Calculated properties

- the fifth transition state in the aqueous oxidation of the Cd-Se bond of Cd(OH)(H2O)2-SeH (a cluster model of CdSe) by Br2, 3 further explicit waters, etchant at 1 mol/L, multistep oxidation; at this point: Cd-Se breaks: B3LYP-D4/C-PCM (remark: the vibrations don't confirm a saddle) Cd-Se distance (bond to the leaving group) 3.168 Å, magnitude of the imaginary frequency 17 cm-1